Crystal & Symmetry & Case & Method & Remark & Result \\
\hline
GaAl5As6 & Pmm2 & neutral aluminum monovacancy (site 3 of 3), 24-atom cell, from the pure elements & GGA-PBEsol & doubtful & E_form 3.8 eV \\
Ta2Pt3S2Se8 & C2/m & ultrathin sheet, 1 layer & r2SCAN+D3(BJ)-ATM & - & D(E) averaged from about 0.2 eV below to about 0.2 eV above EF 0.228 states/eV per atom \\
SrAu4ZnIn & I-4m2 & neutral oxygen at an interstitial site, 28-atom cell & r²SCAN & - & D(E) averaged from about 0.4 eV below to about 0.4 eV above EF 0.281 states/eV per atom \\
CoI3 & C2/m & chlorine atom occupying an iodine lattice site (site 1 of 2), 1 in 24 & HSE & - & computed widest band gap in the vicinity of the Fermi level 1.632 eV; computed energy gap between occupied and unoccupied states 1.632 eV \\
FeZrF6 & Fm-3m & neutral Zr vacancy, 32-atom cell, from the pure elements & r²SCAN & doubtful: the run may have ended in a false, metastable or unconverged electronic or spin state & E_form 10.4 eV \\
Mg2La3Pt2AuIn(010) & Amm2 & 19.7 Å film & GGA-PBEsol & - & D(E) averaged from about 0.2 eV below to about 0.2 eV above EF 0.782 states/eV per atom \\
Zr4S3OH4Br4 & R3m & - & rMS-RPBEl & - & hole effective mass (harmonic mean over directions) 1.218 m₀ \\
SrZn2Ge2 & P4/nmm & (100) surface, 6.5 Å film & rev-vdW-DF2 & doubtful: it includes the strain energy of another functional's geometry & surface formation energy 0.8 J/m2 \\
V5B2C & I4/mcm & titanium atom occupying a vanadium lattice site (8-fold site), 5% Ti & r²SCAN & - & D(E) averaged from about 0.4 eV below to about 0.4 eV above EF 0.488 states/eV per atom \\
Y5Sb3 & P6_3/mcm & indium atom occupying an antimony lattice site, 1 in 12 & r²SCAN & - & substitutional energy 1.3 eV \\
Hf2NbVN4 & Cm & - & rMS-RPBEl & - & D(E) averaged from about 0.2 eV below to about 0.2 eV above EF 0.232 states/eV per atom \\
zinc-blende CdSe & F-43m & tellurium atom occupying a cadmium lattice site, 6.25% Te & HSE & - & unit-cell edge length a 6.180 angstrom; doped-site bond distance d_avg, averaged over the 4 nearest neighbours 2.964 angstrom; change in cell volume per atom 1.765 % \\